First-principles data

At the DFT-PBE level, orthorhombic NiSi₂Ta (Pmn2₁) shows a formation energy of -0.32 eV/atom.
At the DFT (LDA) level, orthorhombic GeMgO₂ (Cmc2₁) (remark: doubtful: it includes the strain energy of another functional's geometry) shows a formation energy of -2.04 eV/atom.